Computed values

- the gas-phase oxidative addition Rh(acac) + SiH2Cl2 → Rh(SiH2Cl)(acac)Cl, acac: acetylacetonate: ωB97M-V//ωB97X-D3(BJ) (remark: this method missed its lab check on activation energies; a ground state's spin is unsure) ΔH‡ (298 K, triplet path, vs. separated reactants) -57.3 kJ mol⁻¹
- gas-phase reaction Al(CH3CH(CH2)CH3)2Br → Al(CH3CH(CH2)CH3)(CH3)Br + CH3CHCH2: ωB97M-V//PBE0-D3(BJ) (remark: this method missed its lab check on main-group barriers) activation enthalpy at 298 K (one step) 148.9 kJ mol⁻¹
- gas-phase reaction Ta(NMe2)5 → TaH(NMe2)4 + MeN=CH2: r2SCAN-D4//PBE0-D3(BJ) (remark: not checked against measurements; the saddle lies below the separated products) enthalpy of activation at 298 K (one step) 156.6 kJ mol⁻¹
- the gas-phase ligand exchange WCl6 + Zn(C2H5)2 → W(C2H5)Cl5 + Zn(C2H5)Cl: PBE0-D3(BJ)//ωB97X-D3(BJ) (ωB97X-V for some structures) (remark: not checked against measurements) singlet TS enthalpy relative to isolated reactants (T = 298 K) 54.7 kJ mol⁻¹
- bimolecular gas-phase exchange MoOF4 + SiH(CH3)3 → MoH(O)F3 + SiF(CH3)3: r2SCAN-D4//ωB97X-D3(BJ) (remark: not checked against measurements; part of the path wasn't followed, so the barrier may be higher) singlet TS enthalpy relative to isolated reactants (T = 298 K) 56.6 kJ mol⁻¹
- gas-phase reaction Ru(C2H5)Cp(CO)2 + cyclo[OSiH2OSiH2OSiH2OSiH2] → Ru(OSiH2OSiH2OSiH2OSiH2CH2CH3)Cp(CO)2, second reactant: a molecular model of a siloxane ring of four Si; surface modeled: silica: ωB97M-V//ωB97X-D3(BJ) (remark: not checked against measurements; part of the path wasn't followed, so the barrier may be higher) singlet TS enthalpy relative to isolated reactants (T = 298 K) 226.0 kJ mol⁻¹
- the gas-phase oxygen transfer Co(CO)3 + N2O → CoO(CO)3 + N2: PW6B95-D3(BJ)//ωB97X-D3(BJ) (remark: the same calculation in ωB97M-V missed its lab check on activation energies; a lower saddle may exist) enthalpy change from separated reactants to the quartet-path TS at 298 K 128.8 kJ mol⁻¹
- gas-phase abstraction from SiH3N(CH3)2 by atomic hydrogen to form SiH2N(CH3)2 and H2: r2SCAN-D4//ωB97X-D3(BJ) (remark: the same calculation in ωB97M-V missed its lab check on activation energies) ΔH‡(298 K) relative to separated reactants on the doublet surface -17.6 kJ mol⁻¹
- gas-phase reaction Si(CH3)3(OCH3) + Si(NH2)(OSiH3)3 → Si(CH3)3(NH2) + Si(OCH3)(OSiH3)3, second reactant: a molecular model of an amino group on oxide; surface modeled: silicon oxynitride: PW6B95-D3(BJ)//ωB97X-D3(BJ) (remark: not checked against measurements) singlet TS enthalpy relative to isolated reactants (T = 298 K) 69.4 kJ mol⁻¹
- gas-phase reaction BiH2Me → BiH + CH4: CCSD(T)//PBE0-D3(BJ) (remark: not checked against measurements; the products need a change of spin) enthalpy of activation at 298 K (one step) 149.7 kJ mol⁻¹
- the gas-phase reaction Al(N(CH3)2)2(dmap) → AlH(N(CH3)2)(dmap) + CH3NCH2, dmap: 1-dimethylamino-2-propoxide: CCSD(T)//PBE0-D3(BJ) (remark: the same calculation in ωB97M-V missed its lab check on main-group barriers) activation enthalpy at 298 K (one step) 215.8 kJ mol⁻¹
- gas-phase protolysis Mo(N(CH3)2)4 + CH3OH → Mo(N(CH3)2)3(CH3O) + HN(CH3)2: PW6B95-D3(BJ)//ωB97X-D3(BJ) (remark: the same calculation in ωB97M-V missed its lab check on activation energies) singlet TS enthalpy relative to isolated reactants (T = 298 K) 13.2 kJ mol⁻¹
- the gas-phase reaction Si(OiPr)4 + HF → SiF(OiPr)3 + iPrOH: PBE0-D3(BJ) (remark: not checked against measurements; the barrier from the reactants' complex may be much higher) single-step enthalpy of the transition state relative to separated reactants at 298 K 50.0 kJ mol⁻¹, activation entropy ΔS‡ at 298 K and 1 bar, elementary step, referenced to the isolated reactants -149 J/(mol K)
- gas-phase abstraction Ru(C6H6)(chd) + OH → Ru(cyclo[CH2CHCHCHCHCH])(C6H6) + H2O, chd: 1,3-cyclohexadiene: ωB97M-V//ωB97X-D3(BJ) (remark: this method missed its lab check on activation energies; part of the path wasn't followed, so the barrier may be higher) ΔH‡(298 K) relative to separated reactants on the doublet surface -58.2 kJ mol⁻¹
- the gas-phase reaction AlH2(OH) → AlH + H2O: ωB97M-V//PBE0-D3(BJ) (remark: not checked against measurements) enthalpy of activation at 298 K (one step) 307.0 kJ mol⁻¹, single-step barrier height in Gibbs free energy at 298 K and 1 bar 304 kJ mol⁻¹, single-step barrier height in Gibbs free energy at 500 K and 1 bar 303 kJ mol⁻¹, single-step barrier height in Gibbs free energy at 700 K and 1 bar 301 kJ mol⁻¹
- gas-phase reaction RhCp(CO)2 + NH3 → Rh(NH2)(CO)2 + CpH: r2SCAN-D4//PBE0-D3(BJ) (remark: not checked against measurements; the saddle lies below the separated products; the barrier from the reactants' complex may be much higher) single-step enthalpy of the transition state relative to separated reactants at 298 K 108.2 kJ mol⁻¹
- bimolecular gas-phase exchange B(CH3)3 + Si2H6 → BH(CH3)2 + CH3SiH2SiH3: CCSD(T)//ωB97X-D3(BJ) (remark: not checked against measurements) singlet TS enthalpy relative to isolated reactants (T = 298 K) 111.3 kJ mol⁻¹
- gas-phase reaction Si(nPr)(OMe)3 → SiH(OMe)3 + propene: ωB97M-V//PBE0-D3(BJ) (remark: not checked against measurements) enthalpy of activation at 298 K (one step) 321.2 kJ mol⁻¹, single-step barrier height in Gibbs free energy at 298 K and 1 bar 329 kJ mol⁻¹, single-step barrier height in Gibbs free energy at 500 K and 1 bar 332 kJ mol⁻¹, single-step barrier height in Gibbs free energy at 700 K and 1 bar 334 kJ mol⁻¹
- gas-phase oxidative addition Rh(C2H4)2(acac) + H2 → RhH2(C2H4)2(acac), acac: acetylacetonate: ωB97M-V//ωB97X-D3(BJ) (remark: this method missed its lab check on activation energies) singlet TS enthalpy relative to isolated reactants (T = 298 K) 71.0 kJ mol⁻¹
- SiHCl2 + NH3 abstraction channel of the gas-phase SiH2Cl2 + NH2 reaction: r2SCAN-D4//ωB97X-D3(BJ) (remark: the same calculation in ωB97M-V missed its lab check on activation energies) ΔH‡(298 K) relative to separated reactants on the doublet surface -3.2 kJ mol⁻¹
- bimolecular gas-phase exchange NbF5 + SiH2I2 → NbF4I + SiH2FI: CCSD(T)//ωB97X-D3(BJ) (remark: not checked against measurements; its basis overbinds saddles with such heavy atoms, so the barrier is probably too low) singlet TS enthalpy relative to isolated reactants (T = 298 K) 43.1 kJ mol⁻¹
- gas-phase reaction Al(CH3CH(CH3)O)Cl2 → Al(CH3)Cl2 + CH3CHO: r2SCAN-D4//PBE0-D3(BJ) (remark: the same calculation in ωB97M-V missed its lab check on main-group barriers; the saddle lies below the separated products) activation enthalpy at 298 K (one step) 122.3 kJ mol⁻¹
- gas-phase reaction InH2F → InH + HF: r2SCAN-D4//PBE0-D3(BJ) (remark: not checked against measurements) enthalpy of activation at 298 K (one step) 161.5 kJ mol⁻¹
- the gas-phase reaction SiCl3OCH(CH2N(CH3)2)(CH3) → CH3N(CH3)CH2C(CH3)O + SiHCl3: PBE0-D3(BJ) (remark: the same calculation in ωB97M-V missed its lab check on main-group barriers) activation enthalpy at 298 K (one step) 239.0 kJ mol⁻¹, activation entropy ΔS‡ at 298 K, 1 bar, one step -20 J/(mol K)
- gas-phase formation of Sn(CH3O)Cl3 and HCl from SnCl4 and CH3OH by protonolysis: r2SCAN-D4//ωB97X-D3(BJ) (remark: the same calculation in ωB97M-V missed its lab check on activation energies; the saddle lies below the separated products) singlet TS enthalpy relative to isolated reactants (T = 298 K) 31.9 kJ mol⁻¹
- gas-phase silylation TiCpCl3 + SiH4 → Ti(SiH3)CpCl2 + HCl: ωB97M-V//ωB97X-D3(BJ) (remark: not checked against measurements) singlet TS enthalpy relative to isolated reactants (T = 298 K) 185.2 kJ mol⁻¹
- RhCl(PF3)2 + Si2H6 → Rh(SiH3)2Cl(PF3)2 (gas phase, oxidative addition): r2SCAN-D4//ωB97X-D3(BJ) (remark: the same calculation in ωB97M-V missed its lab check on activation energies) singlet TS enthalpy relative to isolated reactants (T = 298 K) -93.1 kJ mol⁻¹
- gas-phase reaction SiH3Me + NH3 → SiH3(NH2) + CH4: ωB97M(2)//PBE0-D3(BJ) (remark: not checked against measurements; the barrier from the reactants' complex may be much higher) single-step enthalpy of the transition state relative to separated reactants at 298 K 212.5 kJ mol⁻¹
- gas-phase reaction As(OMe)3 → AsH(OMe)2 + HCHO: ωB97M-V//PBE0-D3(BJ) (remark: not checked against measurements) enthalpy of activation at 298 K (one step) 223.1 kJ mol⁻¹, single-step barrier height in Gibbs free energy at 298 K and 1 bar 228 kJ mol⁻¹, single-step barrier height in Gibbs free energy at 500 K and 1 bar 230 kJ mol⁻¹, single-step barrier height in Gibbs free energy at 700 K and 1 bar 231 kJ mol⁻¹
- gas-phase reaction In(NEtMe)3 → InH(NEtMe)2 + MeN=CHMe: CCSD(T)//PBE0-D3(BJ) (remark: not checked against measurements) enthalpy of activation at 298 K (one step) 138.8 kJ mol⁻¹
- reaction MoF6(g) + Si2H6(g) → Mo(SiH3)F5(g) + SiH3F(g): ωB97M-V//ωB97X-D3(BJ) (remark: not checked against measurements) singlet TS enthalpy relative to isolated reactants (T = 298 K) 162.0 kJ mol⁻¹
- gas-phase reaction HfCl3(StBu) → HfCl3(SH) + Me2C=CH2: CCSD(T)//PBE0-D3(BJ) (remark: not checked against measurements) enthalpy of activation at 298 K (one step) 177.4 kJ mol⁻¹